Relaxed structures from a DFT study of Fe on Al's site at the Al core of the 90° Shockley partial in AlAs (F-43m)

They can include metastable forms and reference structures, such as a clean host or a free molecule. Learned potentials proposed many of the starting structures, and made any amorphous part.

The defect in the dipole's cell (Al287As288Fe, net moment 5 μB), relaxed in r2SCAN:
576
Lattice="19.6482 -19.728 0.0167 22.0094 19.728 -0.0284 0 0 16.0645" pbc="T T T"
As 15.679 -13.555 0.01
Al 18.007 -12.731 0.01
As 10.99 -10.262 0.023
As 17.978 -10.268 0.007
Al 20.302 -9.449 0.006
As 20.341 -6.986 0.006
As 27.23 -7.009 0.005
Al 22.661 -6.161 0.003
Al 29.538 -6.222 0.025
Al 8.611 -6.122 0.017
As 29.604 -3.752 0.02
As 36.276 -3.799 -0.006
As 8.518 -3.667 0.016
As 22.795 -3.696 0
Al 3.815 -2.86 0.009
Al 18.214 -2.868 0
As 18.584 -0.425 -0.006
Al 1.1 0.418 0.012
Al 7.933 0.405 0.03
As 35.473 2.834 0.01
As 21.199 2.877 -0.004
Al 23.527 3.716 -0.006
Al 37.799 3.711 -0.014
Al 16.687 3.757 0
As 30.653 6.12 0.04
As 16.753 6.198 0.009
As 23.637 6.174 0
Al 19.049 7.002 0.003
Al 25.966 6.991 0.006
Al 32.99 6.978 0.005
As 12.154 9.416 -0.008
As 19.067 9.454 0.008
As 26.001 9.455 0.001
Al 14.455 10.211 0.03
Al 21.367 10.283 -0.002
Al 28.327 10.283 0.012
As 21.323 12.743 -0.007
As 28.299 12.748 -0.006
Al 16.718 13.479 -0.001
Al 23.631 13.569 -0.011
As 23.512 16.028 -0.024
Al 18.883 16.828 -0.022
As 3.436 -0.414 0.069
Al 30.636 3.638 0.1
As 14.429 12.659 0.076
Al 31.92 -3.023 0.232
Al 13.99 0.614 0.237
As 32.475 -0.613 0.745
Al 11.658 0.599 1.334
As 34.778 -0.618 1.751
As 12.259 -3.572 1.857
As 28.852 -0.475 1.944
Al 24.375 0.429 1.935
As 10.957 2.904 1.929
As 16.975 -16.842 2.013
Al 19.291 -16.013 2.017
As 19.173 -13.556 2.015
As 26.065 -13.521 1.99
Al 14.479 -12.757 2.02
Al 21.486 -12.736 2.014
As 14.476 -10.275 2.014
As 21.451 -10.276 2.011
As 28.339 -10.293 2.002
Al 30.651 -9.534 2.013
Al 9.83 -9.394 2.035
Al 16.814 -9.445 2.017
Al 23.759 -9.45 2.012
As 30.642 -7.097 2.018
As 16.858 -6.976 2.02
As 23.79 -6.992 2.01
As 9.843 -6.902 2.022
Al 19.196 -6.159 2.015
Al 26.099 -6.189 2.008
Al 12.194 -6.055 1.952
As 5.032 -3.665 2.025
As 19.334 -3.696 2.018
As 26.198 -3.725 2.002
Al 35.149 -3.051 2.019
Al 21.673 -2.859 2.004
Al 28.503 -2.936 2.018
Al 14.703 -2.814 1.984
As 22.026 -0.409 1.987
Al 17.546 0.41 2.032
Al 39.319 0.433 1.969
As 4.226 2.873 1.996
As 17.77 2.87 2.008
As 24.698 2.879 1.993
Al 34.198 3.59 2.021
Al 20.071 3.706 2.009
Al 27.062 3.684 2.003
Al 6.489 3.763 1.955
Al 13.222 3.783 1.978
As 34.149 6.087 2.003
As 13.289 6.22 2.009
As 20.18 6.165 2.011
As 27.143 6.153 2.01
Al 8.724 6.988 1.975
Al 15.597 6.98 2.018
Al 22.488 7.001 2.01
As 15.609 9.425 2.034
As 22.523 9.463 2.008
As 29.516 9.452 2.022
Al 17.905 10.248 2.017
Al 24.84 10.293 2.008
As 17.866 12.704 2.017
As 24.811 12.758 2.001
Al 20.155 13.546 2.003
Al 27.133 13.598 2.004
As 20.036 16.006 1.987
Al 22.324 16.85 1.983
As 21.987 19.305 1.984
Al 32.932 -6.314 2.125
Al 7.36 -2.787 2.058
As 15.268 -0.418 2.063
Al 4.646 0.428 2.051
Al 29.487 6.967 2.051
As 7.026 -0.336 2.172
As 31.766 2.784 2.155
As 32.89 -3.876 2.267
Al 31.081 0.413 2.479
As 11.789 -0.381 3.661
Al 11.202 -2.753 3.927
As 38.113 -0.424 3.918
Al 27.705 0.417 3.899
Al 35.737 0.418 3.887
Fe 9.861 3.716 3.939
As 20.442 -16.85 4.022
Al 22.745 -16.022 4.026
As 15.677 -13.563 4.022
As 22.628 -13.566 4.021
Al 18.006 -12.738 4.022
Al 24.928 -12.745 4.015
As 10.992 -10.271 4.035
As 17.98 -10.276 4.02
As 24.885 -10.292 4.017
Al 20.303 -9.455 4.019
Al 27.191 -9.503 4.01
Al 13.318 -9.397 4.014
As 27.186 -7.061 4.016
As 20.345 -6.994 4.017
As 13.339 -6.907 3.993
Al 29.5 -6.345 4.025
Al 22.66 -6.163 4.015
Al 15.7 -6.12 4.025
Al 8.686 -6.003 4.033
As 29.492 -3.923 4.009
As 36.282 -3.776 4.049
As 15.805 -3.653 4.034
As 22.789 -3.703 4.011
As 8.716 -3.487 4.037
Al 3.794 -2.869 4.023
Al 18.188 -2.851 4.022
Al 25.106 -2.88 4.006
As 3.444 -0.417 4.013
As 25.405 -0.423 3.977
Al 1.124 0.424 3.996
Al 14.086 0.396 4.037
Al 20.922 0.423 4.027
As 28.215 2.841 4.034
As 14.324 2.866 3.969
As 21.213 2.876 4.013
As 35.451 2.861 4.009
As 7.545 3.03 3.999
Al 16.622 3.686 4.008
Al 23.54 3.712 4.005
Al 37.795 3.703 3.986
As 16.722 6.145 4.022
As 9.852 6.165 3.973
As 23.651 6.177 4.012
Al 12.137 6.994 4.01
Al 19.024 6.971 4.017
Al 25.979 7.005 4.015
Al 32.992 6.966 4.019
As 12.145 9.437 4.019
As 19.054 9.429 4.02
As 26.024 9.477 4.013
Al 14.459 10.197 4.049
Al 21.355 10.269 4.016
Al 28.355 10.326 4.021
As 21.315 12.73 4.01
As 28.362 12.812 4.007
Al 16.718 13.493 4.034
Al 23.622 13.56 4.005
As 23.498 16.019 3.993
Al 18.879 16.849 3.986
As 18.581 -0.409 4.078
As 30.649 6.113 4.083
As 14.445 12.636 4.092
Al 30.623 3.631 4.151
Al 31.702 -3.048 4.27
Al 8.042 0.64 4.255
As 31.189 -0.627 4.804
Al 10.371 0.643 5.358
As 28.878 -0.62 5.78
As 34.806 -0.482 5.927
Al 39.3 0.422 5.936
As 10.983 2.966 5.946
As 16.956 -16.851 6.024
Al 19.279 -16.024 6.029
As 19.164 -13.564 6.032
As 26.061 -13.522 6.04
Al 14.514 -12.718 6.031
Al 21.48 -12.744 6.031
As 21.443 -10.284 6.029
As 28.338 -10.287 6.019
As 14.492 -10.249 6.018
Al 23.751 -9.46 6.022
Al 30.646 -9.512 6.044
Al 9.831 -9.397 6.042
Al 16.828 -9.437 6.026
As 16.87 -6.975 6.02
As 23.774 -7.005 6.025
As 9.843 -6.905 6.038
Al 19.205 -6.159 6.024
Al 26.085 -6.219 6.025
Al 12.191 -6.056 6.021
As 26.159 -3.765 6.023
As 5.01 -3.694 6.023
As 19.343 -3.701 6.019
As 12.252 -3.568 6.019
Al 28.467 -3.042 6.006
Al 21.68 -2.865 6.021
Al 35.124 -2.948 6.038
Al 7.326 -2.801 6.026
As 22.042 -0.417 6.027
Al 24.358 0.441 6.004
As 4.21 2.877 6.027
As 17.747 2.866 6.02
As 24.682 2.889 6.02
Al 13.274 3.735 5.987
Al 20.062 3.695 6.016
Al 27.034 3.708 6.019
Al 6.482 3.759 6.039
As 13.292 6.184 6.004
As 20.174 6.157 6.023
As 27.134 6.171 6.029
As 34.197 6.165 6.026
Al 8.72 6.991 5.975
Al 15.594 6.971 6.032
Al 22.485 6.991 6.019
As 22.52 9.453 6.021
As 29.512 9.468 6.036
Al 17.908 10.236 6.029
Al 24.837 10.28 6.02
As 17.876 12.688 6.029
As 24.802 12.743 6.012
Al 20.158 13.553 6.016
Al 27.122 13.577 6.01
As 20.037 16.016 5.997
Al 22.327 16.858 5.998
As 22.003 19.317 5.972
As 30.64 -7.071 6.054
Al 32.941 -6.306 6.111
Al 14.666 -2.792 6.061
As 6.758 -0.4 6.092
Al 4.481 0.418 6.057
Al 17.379 0.419 6.071
Al 34.275 3.701 6.052
Al 29.476 6.99 6.066
As 15.609 9.418 6.054
As 32.908 -3.863 6.198
As 14.993 -0.347 6.181
As 31.944 2.836 6.174
Al 32.594 0.456 6.49
As 10.221 -0.39 7.66
Al 10.84 -2.773 7.928
Al 27.944 0.421 7.916
Al 35.961 0.399 7.887
As 20.429 -16.853 8.041
Al 22.728 -16.022 8.047
As 15.679 -13.555 8.042
As 22.631 -13.56 8.04
Al 18.008 -12.731 8.042
Al 24.921 -12.7 8.033
As 17.978 -10.268 8.039
As 24.896 -10.251 8.033
Al 27.209 -9.463 8.026
Al 13.326 -9.423 8.031
Al 20.303 -9.449 8.038
As 13.369 -6.95 8.007
As 20.342 -6.986 8.038
As 27.229 -7.006 8.035
Al 22.661 -6.161 8.035
Al 8.614 -6.116 8.048
Al 15.72 -6.145 8.031
As 36.276 -3.799 8.026
As 8.521 -3.659 8.047
As 15.854 -3.689 8.026
As 22.795 -3.696 8.032
Al 3.815 -2.86 8.041
Al 18.214 -2.868 8.032
Al 25.117 -2.866 8.025
As 18.585 -0.426 8.024
As 25.563 -0.418 7.953
As 38.263 -0.434 7.974
Al 1.102 0.418 8.043
Al 20.903 0.425 8.014
As 35.473 2.834 8.042
As 7.628 2.881 8.012
As 21.199 2.877 8.028
As 28.245 2.862 8.006
As 14.409 3.014 8.02
Al 23.527 3.716 8.026
Al 37.799 3.711 8.018
Al 9.884 3.769 7.964
Al 16.692 3.757 8.033
As 9.854 6.211 7.988
As 16.756 6.199 8.041
As 23.638 6.175 8.032
Al 12.16 6.979 8.014
Al 19.051 7.002 8.034
Al 25.966 6.992 8.038
Al 32.99 6.978 8.037
As 12.154 9.42 8.024
As 19.068 9.454 8.04
As 26.002 9.456 8.034
Al 21.368 10.284 8.03
Al 28.329 10.286 8.044
As 21.324 12.744 8.025
As 28.302 12.751 8.026
Al 16.719 13.48 8.031
Al 23.632 13.57 8.021
As 23.513 16.029 8.008
Al 18.883 16.829 8.01
As 10.99 -10.261 8.055
Al 29.538 -6.222 8.055
As 29.605 -3.752 8.051
As 3.44 -0.414 8.098
Al 7.931 0.409 8.066
Al 30.636 3.638 8.132
As 30.653 6.12 8.072
Al 14.456 10.213 8.062
As 14.429 12.661 8.108
Al 31.92 -3.022 8.264
Al 13.978 0.615 8.279
As 32.476 -0.612 8.777
Al 11.651 0.606 9.382
As 34.777 -0.618 9.783
As 12.26 -3.571 9.885
As 16.974 -16.842 10.046
As 19.173 -13.556 10.048
As 26.064 -13.524 10.024
Al 21.485 -12.735 10.047
As 14.476 -10.275 10.045
As 21.451 -10.276 10.044
As 28.336 -10.278 10.032
Al 30.652 -9.528 10.044
Al 16.814 -9.445 10.049
Al 23.759 -9.449 10.044
As 30.642 -7.093 10.05
As 23.789 -6.991 10.042
Al 19.196 -6.159 10.047
Al 26.099 -6.189 10.04
Al 12.194 -6.055 9.982
As 26.198 -3.725 10.034
Al 21.673 -2.859 10.036
Al 14.704 -2.814 10.016
As 28.852 -0.475 9.976
As 22.027 -0.409 10.018
Al 24.376 0.429 9.967
Al 39.32 0.434 10
As 4.225 2.871 10.031
As 10.971 2.929 9.96
As 17.773 2.87 10.041
As 24.698 2.879 10.025
Al 20.073 3.706 10.042
Al 27.062 3.685 10.036
Al 6.488 3.756 9.996
Al 13.237 3.794 10.005
As 34.149 6.087 10.035
As 13.297 6.229 10.04
As 20.181 6.165 10.043
As 27.143 6.154 10.042
Al 8.714 7.009 9.993
Al 15.604 6.985 10.049
Al 22.488 7.001 10.042
As 22.523 9.463 10.04
Al 17.907 10.251 10.049
Al 24.84 10.293 10.041
As 17.867 12.706 10.05
As 24.811 12.757 10.033
Al 20.157 13.547 10.035
Al 27.133 13.597 10.037
As 20.037 16.007 10.019
Al 22.325 16.85 10.015
As 21.988 19.305 10.015
Al 19.289 -16.013 10.05
Al 14.479 -12.757 10.052
Al 9.83 -9.393 10.066
As 16.858 -6.976 10.052
As 9.843 -6.901 10.054
As 5.032 -3.667 10.057
As 19.334 -3.696 10.05
Al 35.149 -3.05 10.051
Al 28.503 -2.936 10.05
Al 7.359 -2.788 10.09
As 15.275 -0.42 10.091
Al 4.644 0.425 10.084
Al 17.549 0.409 10.063
Al 34.198 3.59 10.053
Al 29.487 6.968 10.083
As 15.612 9.43 10.066
As 29.516 9.453 10.054
Al 32.933 -6.312 10.157
As 7.023 -0.341 10.205
As 31.766 2.784 10.188
As 32.89 -3.874 10.3
Al 31.081 0.413 10.511
As 11.797 -0.389 11.698
Al 27.704 0.417 11.932
Al 35.737 0.419 11.92
Al 24.928 -12.744 12.048
As 24.884 -10.291 12.049
Al 27.189 -9.499 12.045
Al 13.318 -9.397 12.045
As 27.186 -7.058 12.05
As 20.345 -6.993 12.05
As 13.339 -6.907 12.023
Al 22.66 -6.162 12.048
As 29.492 -3.922 12.042
As 22.789 -3.702 12.043
Al 25.107 -2.88 12.039
Al 11.205 -2.759 11.957
As 3.443 -0.419 12.046
As 25.404 -0.423 12.009
As 38.114 -0.423 11.95
Al 1.123 0.424 12.029
As 14.327 2.863 11.998
As 21.213 2.876 12.046
As 35.451 2.861 12.041
As 7.563 3.014 12.028
Al 16.625 3.686 12.039
Al 23.54 3.712 12.037
Al 37.794 3.703 12.019
Al 9.865 3.783 11.985
As 9.857 6.228 11.996
As 23.651 6.177 12.044
Al 12.155 7.011 12.043
Al 19.025 6.971 12.049
Al 25.979 7.005 12.047
As 26.024 9.477 12.045
Al 21.355 10.269 12.048
As 21.315 12.729 12.042
As 28.361 12.811 12.04
Al 23.621 13.56 12.038
As 23.497 16.018 12.025
Al 18.88 16.85 12.018
As 20.441 -16.851 12.055
Al 22.744 -16.023 12.059
As 15.677 -13.563 12.055
As 22.629 -13.567 12.054
Al 18.006 -12.737 12.054
As 10.992 -10.271 12.067
As 17.98 -10.275 12.052
Al 20.303 -9.454 12.051
Al 29.5 -6.344 12.058
Al 15.7 -6.121 12.057
Al 8.686 -6.003 12.066
As 36.283 -3.774 12.081
As 15.805 -3.655 12.065
As 8.716 -3.488 12.069
Al 3.793 -2.871 12.056
Al 18.189 -2.851 12.054
As 18.585 -0.41 12.11
Al 14.093 0.391 12.064
Al 20.924 0.423 12.059
As 28.215 2.841 12.066
As 16.723 6.145 12.054
As 30.649 6.113 12.115
Al 32.991 6.966 12.051
As 12.149 9.449 12.051
As 19.054 9.429 12.052
Al 14.463 10.203 12.081
Al 28.355 10.325 12.054
As 14.447 12.64 12.124
Al 16.72 13.495 12.066
Al 30.622 3.631 12.183
Al 31.702 -3.047 12.303
Al 8.045 0.614 12.297
As 31.189 -0.626 12.836
Al 10.369 0.601 13.403
As 28.878 -0.62 13.813
Al 28.467 -3.042 14.039
As 34.806 -0.482 13.96
Al 24.358 0.441 14.037
Al 39.3 0.422 13.968
As 10.982 2.931 13.966
Al 13.268 3.723 14.014
Al 20.061 3.694 14.049
As 13.291 6.176 14.036
Al 8.718 6.999 14.019
As 24.801 12.741 14.044
Al 20.158 13.552 14.048
Al 27.121 13.574 14.042
As 20.037 16.016 14.03
Al 22.327 16.858 14.031
As 22.003 19.317 14.004
As 16.956 -16.851 14.057
Al 19.278 -16.024 14.062
As 19.164 -13.564 14.065
As 26.062 -13.525 14.071
Al 14.514 -12.718 14.063
Al 21.48 -12.744 14.063
As 21.443 -10.284 14.062
As 28.339 -10.282 14.054
As 14.492 -10.248 14.051
Al 23.751 -9.459 14.055
Al 30.648 -9.51 14.079
Al 9.83 -9.398 14.074
Al 16.827 -9.437 14.059
As 30.64 -7.069 14.087
As 16.87 -6.975 14.053
As 23.774 -7.004 14.058
As 9.842 -6.907 14.07
Al 32.941 -6.304 14.144
Al 19.205 -6.159 14.057
Al 26.085 -6.219 14.06
Al 12.192 -6.059 14.052
As 26.159 -3.765 14.056
As 5.008 -3.699 14.055
As 19.342 -3.701 14.052
As 12.252 -3.572 14.051
Al 21.68 -2.865 14.054
Al 35.124 -2.947 14.071
Al 7.323 -2.807 14.06
Al 14.667 -2.795 14.092
As 6.749 -0.409 14.13
As 22.042 -0.417 14.06
Al 4.476 0.415 14.093
Al 17.384 0.418 14.102
As 4.216 2.876 14.056
As 17.746 2.866 14.053
As 24.683 2.889 14.053
Al 27.034 3.707 14.052
Al 34.275 3.701 14.084
Al 6.489 3.754 14.062
As 20.173 6.157 14.056
As 27.134 6.171 14.062
As 34.197 6.165 14.058
Al 15.593 6.968 14.064
Al 22.484 6.99 14.052
Al 29.476 6.989 14.098
As 15.608 9.416 14.086
As 22.519 9.452 14.054
As 29.511 9.467 14.068
Al 17.907 10.235 14.061
Al 24.836 10.279 14.052
As 17.876 12.687 14.062
As 32.908 -3.862 14.231
As 15 -0.35 14.209
As 31.943 2.836 14.207
Al 32.594 0.456 14.522
As 10.221 -0.412 15.697
Al 27.944 0.421 15.949
Al 35.961 0.399 15.92
As 13.368 -6.95 16.04
Al 10.838 -2.788 15.964
As 25.563 -0.418 15.986
As 38.263 -0.434 16.007
Al 20.902 0.424 16.047
As 7.629 2.878 16.041
As 28.245 2.862 16.038
Al 9.889 3.755 15.986
As 9.855 6.2 16.022
Al 12.159 6.974 16.046
As 20.431 -16.853 16.072
Al 22.731 -16.022 16.074
As 22.632 -13.56 16.071
Al 24.922 -12.7 16.064
As 24.897 -10.251 16.065
Al 27.211 -9.466 16.063
Al 13.326 -9.423 16.064
Al 15.719 -6.145 16.064
As 15.854 -3.689 16.059
Al 25.117 -2.866 16.057
As 14.402 3.016 16.052
